DFT results

## PtPd<sub>2</sub>Te<sub>6</sub> (R-3, no. 148), (11-20) surface plane, 10.5 Å thick film
hybrid DFT (HSE06) results
work function: 5.09 eV

## In<sub>8</sub>P<sub>5</sub>Sb<sub>3</sub> (P1, no. 1), Te incorporated on the Sb sublattice (Te<sub>Sb</sub>) (site 1 of 3), 1 out of 6
PET-OMAD-S (machine-learned potential) results
substitution energy: -0.45 eV

## La<sub>3</sub>YTe<sub>4</sub>O<sub>4</sub> (C2, no. 5)
SevenNet-0 (machine-learned potential) results
formation energy: -2.45 eV/atom

## Mg<sub>5</sub>La<sub>2</sub>Sc (I4/mmm, no. 139)
MACE-MPA-0 (machine-learned potential) results
remark: without LO-TO splitting
highest zone-center phonon: 226 cm-1

## MgZn3Se2Te2 (P3m1), Sb substituting for Zn (next to 1 Se and 3 Te), 1 in 12
r2SCAN+rVV10 results
remark: doubtful
net spin moment of the cell: 0.333 μB
largest spin moment on one atom: 0.107 μB

## Nb<sub>12</sub>Pd<sub>3</sub>In (Pmmm, no. 47), neutral Nb vacancy (V<sub>Nb</sub>) (site 5 of 5), 32-atom supercell, referenced to the pure elements
PET-OMat-S (machine-learned potential) results
formation energy: 2.33 eV

## CrB<sub>4</sub> (Pnnm, no. 58), (001) surface plane, 8.5 Å thick film
r2SCAN+rVV10 results
work function: 4.81 eV

## beta-Ga<sub>2</sub>Se<sub>3</sub>, Cr incorporated on the Ga sublattice (Cr<sub>Ga</sub>) (site 2 of 2), 1 out of 12
DFT (r2SCAN) results
substitution energy: 0.94 eV

## BaPtAl<sub>6</sub> (P4/mmm, no. 123), neutral Al-on-Pt antisite (Al<sub>Pt</sub>), 32-atom supercell, referenced to the pure elements
DFT (r2SCAN) results
formation energy: 3.13 eV

## RbNaSe (P4/nmm, no. 129), (100) surface plane, 12.0 Å thick film
hybrid DFT (HSE06) results
surface energy: 0.34 J/m2

## AgHS (Ama2, no. 40), (110) surface plane, 8.6 Å thick film
DFT (PBEsol) results
electron affinity: 3.74 eV

## RuCoNi6Si8 (Pm), Ge substituting for Si (site 7 of 8), 1 in 16
hybrid DFT (HSE06) results
density of states within about 0.4 eV of the Fermi level: 0.178 states/eV per atom

## CsRbPdSe<sub>2</sub> (C2/m, no. 12)
vdW-DF-cx results
hole mass (harmonic mean over directions): 1.317 m_e

## stannite Ag<sub>2</sub>ZnSnS<sub>4</sub>, Pd incorporated on the Ag sublattice (Pd<sub>Ag</sub>), 1 out of 8
DD-RSH-CAM results
calculated widest gap near the Fermi level: 0.573 eV
calculated gap between filled and empty levels: 0.000 eV
net spin moment of the cell: 1 μB
largest spin moment on one atom: 0.541 μB

## Sn3Si11C2 (P3m1), Ge substituting for Sn (site 1 of 3), 1 in 9
r2SCAN+SOC results
density of states within about 0.4 eV of the Fermi level: 0.087 states/eV per atom

## CaZnGe<sub>2</sub>N<sub>4</sub> (I-4, no. 82)
MACE-MPA-0 (machine-learned potential) results
elastic constant C44: 105.4 GPa
highest zone-centre vibration of the computed cell: 718.6 cm⁻¹
Poisson's ratio (Hill average): 0.310
longitudinal speed of sound in a polycrystal: 6.532 km/s
transverse speed of sound in a polycrystal: 3.427 km/s
elastic Debye temperature: 487.3 K